Calculated properties

Task: estimate the DFT (PBEsol) result for wurtzite Al0.67Sc0.33N with B on 16.7% of the cation sites (stress-free, one quasi-random Al24Sc16B8N48 cell, single domain) (remark: not checked against measurements).
Answer: elastic constant C11 277 GPa, elastic constant C12 149 GPa, elastic constant C13 125 GPa, elastic constant C33 183 GPa and elastic constant C44 92 GPa

Task: estimate the DFT (PBEsol) result for Sc-doped wurtzite GaN with Sc on 33.3% of cation sites (fully relaxed, single Ga₃₂Sc₁₆N₄₈ SQS, single domain) (remark: not checked against measurements).
Answer: elastic constant C11 273 GPa, elastic constant C12 137 GPa, elastic constant C13 120 GPa, elastic constant C33 222 GPa and elastic constant C44 73 GPa

Task: estimate the DFT (PBEsol) result for polar o-Hf₀.₅Zr₀.₅O₂ with 3.12% of the cations replaced by Ca and 1.56% of the O sites left vacant as compensation (coherently strained (111) film, 0% biaxial, disorder represented by one Zr₁₆Hf₁₅CaO₆₃ quasirandom cell, single ferroelectric domain, 1-axis long, 3-axis parallel to the fluorite-referenced polarization) (remark: not checked against measurements).
Answer: elastic constant C11 363 GPa, elastic constant C22 374 GPa, elastic constant C33 370 GPa, elastic constant C23 127 GPa, elastic constant C13 117 GPa and elastic constant C12 146 GPa

Q: What does HSE06 hybrid DFT give for wurtzite Al₀.₈₃Sc₀.₁₇N doped with O (6.25% of anion sites), charge-compensated by cation vacancies (2.08% of cation sites) (fully relaxed, single Al₃₉Sc₈N₄₅O₃ SQS, single domain) (remark: not checked against measurements)?
A: The elastic constant C11 is 340 GPa, the elastic constant C12 is 141 GPa, the elastic constant C13 is 122 GPa, the elastic constant C33 is 262 GPa and the elastic constant C44 is 108 GPa.

Q: What does r²SCAN+rVV10 give for (Sr, Ge)-codoped w-AlN with Sr on 8.33% and Ge on 8.33% of cation sites (fully relaxed, single Al₄₀Sr₄Ge₄N₄₈ SQS, single domain) (remark: not checked against measurements)?
A: The elastic constant C11 is 332 GPa, the elastic constant C12 is 127 GPa, the elastic constant C13 is 106 GPa, the elastic constant C33 is 331 GPa and the elastic constant C44 is 97 GPa.

Q: What does DFT-LDA give for wurtzite AlN with Mg on 16.7% of the cation sites and Zr on 16.7% of the cation sites ((0001) film at -1% biaxial strain, one quasi-random Al32Mg8Zr8N48 cell, single domain) (remark: not checked against measurements)?
A: The elastic constant C11 is 307 GPa, the elastic constant C12 is 151 GPa, the elastic constant C13 is 129 GPa, the elastic constant C33 is 243 GPa and the elastic constant C44 is 87 GPa.

Task: estimate the DFT-LDA result for polar o-Hf₀.₅Zr₀.₅O₂ with 6.25% of the cations replaced by Sc and 1.56% of the O sites left vacant as compensation (coherently strained (001) film, +1% biaxial, disorder represented by one Hf₁₅Zr₁₅Sc₂O₆₃ quasirandom cell, single ferroelectric domain, 1-axis long, 3-axis parallel to the fluorite-referenced polarization) (remark: not checked against measurements).
Answer: elastic constant C11 365 GPa, elastic constant C22 386 GPa, elastic constant C33 371 GPa, elastic constant C23 127 GPa, elastic constant C13 118 GPa and elastic constant C12 140 GPa

Task: estimate the HSE06 hybrid DFT result for polar orthorhombic (Pca21) ZrO2 with K on 6.25% of the cation sites and compensating vacancies on 4.69% of the O sites (stress-free, one quasi-random Zr30K2O61 cell, single domain, axis 1 the long one and 3 along the polarization as counted from fluorite) (remark: not checked against measurements; a more distorted form of the stress-free polar phase is lower).
Answer: elastic constant C11 317 GPa, elastic constant C22 324 GPa, elastic constant C33 334 GPa, elastic constant C23 112 GPa, elastic constant C13 97 GPa and elastic constant C12 119 GPa

Q: What does r2SCAN meta-GGA give for wurtzite Al0.67Sc0.33N with Gd on 4.17% of the cation sites (stress-free, one quasi-random Al30Sc16Gd2N48 cell, single domain) (remark: not checked against measurements)?
A: The elastic constant C11 is 295 GPa, the elastic constant C12 is 145 GPa, the elastic constant C13 is 129 GPa, the elastic constant C33 is 202 GPa and the elastic constant C44 is 99 GPa.

Q: What does r2SCAN meta-GGA give for Si-doped wurtzite Al₀.₇₅Sc₀.₂₅N with Si on 6.25% of cation sites and charge-compensating vacancies on 2.08% of cation sites (film orientation (0001), -2% biaxial strain, single quasi-random Al₃₂Sc₁₂Si₃N₄₈ supercell, mono-domain) (remark: not checked against measurements)?
A: The elastic constant C11 is 345 GPa, the elastic constant C12 is 162 GPa, the elastic constant C13 is 120 GPa, the elastic constant C33 is 292 GPa and the elastic constant C44 is 88 GPa.

Q: What does r2SCAN meta-GGA give for wz-AlN:B (16.7 at.% of cations) with B in unbroken [0001] columns (no external stress, supercell composition Al₄₀B₈N₄₈, one polar domain) (remark: not checked against measurements)?
A: The elastic constant C11 is 441 GPa, the elastic constant C12 is 148 GPa, the elastic constant C13 is 120 GPa, the elastic constant C33 is 387 GPa and the elastic constant C44 is 140 GPa.

Q: What does DFT (PBEsol) give for Lu-doped wurtzite GaN with Lu on 8.33% of cation sites (film orientation (0001), +1% biaxial strain, single quasi-random Ga₄₄Lu₄N₄₈ supercell, mono-domain) (remark: not checked against measurements)?
A: The elastic constant C11 is 298 GPa, the elastic constant C12 is 116 GPa, the elastic constant C13 is 99 GPa, the elastic constant C33 is 305 GPa and the elastic constant C44 is 86 GPa.

Task: estimate the DFT-LDA result for polar o-Hf₀.₅Zr₀.₅O₂ with 6.25% of the cations replaced by Y and 1.56% of the O sites left vacant as compensation (coherently strained (111) film, -3% biaxial, disorder represented by one Hf₁₅Zr₁₅Y₂O₆₃ quasirandom cell, single ferroelectric domain, 1-axis long, 3-axis parallel to the fluorite-referenced polarization) (remark: not checked against measurements).
Answer: elastic constant C11 429 GPa, elastic constant C22 411 GPa, elastic constant C33 385 GPa, elastic constant C23 145 GPa, elastic constant C13 179 GPa and elastic constant C12 210 GPa

Task: estimate the DFT-LDA result for the polar o-phase of HfO₂ (Pca2₁) (biaxially strained (-2%) (101) film, monodomain state, direction 1 the long axis and direction 3 the polar axis, with P measured from fluorite) (remark: not checked against measurements).
Answer: elastic constant C11 470 GPa, elastic constant C22 412 GPa, elastic constant C33 405 GPa, elastic constant C23 148 GPa, elastic constant C13 154 GPa and elastic constant C12 206 GPa

Q: What does DFT (PBEsol) give for polar orthorhombic (Pca21) HfO2 with Sc on 6.25% of the cation sites, compensating vacancies on 1.56% of the O sites and uncompensated vacancies on 3.12% of the O sites (stress-free, one quasi-random Hf30Sc2O61 cell, single domain, axis 1 the long one and 3 along the polarization as counted from fluorite) (remark: not checked against measurements)?
A: The elastic constant C11 is 364 GPa, the elastic constant C22 is 369 GPa, the elastic constant C33 is 363 GPa, the elastic constant C23 is 126 GPa, the elastic constant C13 is 116 GPa and the elastic constant C12 is 147 GPa.

Q: What does DFT-LDA give for Sc-doped wurtzite GaN with Sc on 41.7% of cation sites (film orientation (0001), +2% biaxial strain, single quasi-random Ga₂₈Sc₂₀N₄₈ supercell, mono-domain) (remark: not checked against measurements)?
A: The elastic constant C11 is 267 GPa, the elastic constant C12 is 142 GPa, the elastic constant C13 is 128 GPa, the elastic constant C33 is 146 GPa and the elastic constant C44 is 87 GPa.

Q: What does DFT-LDA give for polar orthorhombic (space group No. 29) ZrO₂ co-substituted with Y (3.12% of cation sites) and Sc (3.12% of cation sites) plus compensating O-site vacancies (1.56% of O sites) (no applied stress, random alloy modelled by one Zr₃₀YScO₆₃ SQS, single-domain, axis convention: 1 the longest axis, 3 parallel to P on the fluorite-referenced branch) (remark: not checked against measurements)?
A: The elastic constant C11 is 384 GPa, the elastic constant C22 is 383 GPa, the elastic constant C33 is 374 GPa, the elastic constant C23 is 134 GPa, the elastic constant C13 is 130 GPa and the elastic constant C12 is 163 GPa.

Q: What does r²SCAN+rVV10 give for Pca2₁ HfO₂ with 6.25% V on cation sites and 3.12% N on anion sites (no applied stress, random alloy modelled by one Hf₃₀V₂O₆₂N₂ SQS, single-domain, axis convention: 1 the longest axis, 3 parallel to P on the fluorite-referenced branch) (remark: not checked against measurements)?
A: The elastic constant C11 is 323 GPa, the elastic constant C22 is 387 GPa, the elastic constant C33 is 388 GPa, the elastic constant C23 is 119 GPa, the elastic constant C13 is 87 GPa and the elastic constant C12 is 116 GPa.

Q: What does r²SCAN+rVV10 give for polar orthorhombic (space group No. 29) HfO₂ co-substituted with Y (3.12% of cation sites) and Sc (3.12% of cation sites) plus compensating O-site vacancies (1.56% of O sites) (no applied stress, random alloy modelled by one Hf₃₀YScO₆₃ SQS, single-domain, axis convention: 1 the longest axis, 3 parallel to P on the fluorite-referenced branch) (remark: not checked against measurements)?
A: The elastic constant C11 is 393 GPa, the elastic constant C22 is 402 GPa, the elastic constant C33 is 400 GPa, the elastic constant C23 is 133 GPa, the elastic constant C13 is 120 GPa and the elastic constant C12 is 155 GPa.

Q: What does r2SCAN meta-GGA give for polar orthorhombic (Pca21) ZrO2 ((001) film at +1% biaxial strain, single domain, axis 1 the long one and 3 along the polarization as counted from fluorite) (remark: not checked against measurements)?
A: The elastic constant C11 is 297 GPa, the elastic constant C22 is 376 GPa, the elastic constant C33 is 365 GPa, the elastic constant C23 is 116 GPa, the elastic constant C13 is 83 GPa and the elastic constant C12 is 102 GPa.

Q: What does DFT (PBEsol) give for polar o-Hf₀.₅Zr₀.₅O₂ with 3.12% of the cations replaced by Be and 1.56% of the O sites left vacant as compensation (coherently strained (001) film, +2% biaxial, disorder represented by one Zr₁₆Hf₁₅BeO₆₃ quasirandom cell, single ferroelectric domain, 1-axis long, 3-axis parallel to the fluorite-referenced polarization) (remark: not checked against measurements)?
A: The elastic constant C11 is 250 GPa, the elastic constant C22 is 345 GPa, the elastic constant C33 is 329 GPa, the elastic constant C23 is 104 GPa, the elastic constant C13 is 74 GPa and the elastic constant C12 is 79 GPa.

Task: estimate the r2SCAN meta-GGA result for (Zn, Hf)-codoped w-AlN with Zn on 8.33% and Hf on 8.33% of cation sites (film orientation (0001), -1% biaxial strain, single quasi-random Al₄₀Zn₄Hf₄N₄₈ supercell, mono-domain) (remark: not checked against measurements).
Answer: elastic constant C11 377 GPa, elastic constant C12 154 GPa, elastic constant C13 116 GPa, elastic constant C33 349 GPa and elastic constant C44 103 GPa

Task: estimate the DFT-LDA result for polar orthorhombic (Pca21) HfO2 with La on 12.5% of the cation sites and compensating vacancies on 3.12% of the O sites ((001) film at 0% biaxial strain, one quasi-random Hf28La4O62 cell, single domain, axis 1 the long one and 3 along the polarization as counted from fluorite) (remark: not checked against measurements).
Answer: elastic constant C11 338 GPa, elastic constant C22 367 GPa, elastic constant C33 387 GPa, elastic constant C23 140 GPa, elastic constant C13 131 GPa and elastic constant C12 144 GPa

Q: What does DFT (PBEsol) give for Ga-doped wurtzite Al₀.₆₇Sc₀.₃₃N with Ga on 16.7% of cation sites (film orientation (0001), +3% biaxial strain, single quasi-random Al₂₄Sc₁₆Ga₈N₄₈ supercell, mono-domain) (remark: not checked against measurements)?
A: The elastic constant C11 is 268 GPa, the elastic constant C12 is 131 GPa, the elastic constant C13 is 124 GPa, the elastic constant C33 is 135 GPa and the elastic constant C44 is 110 GPa.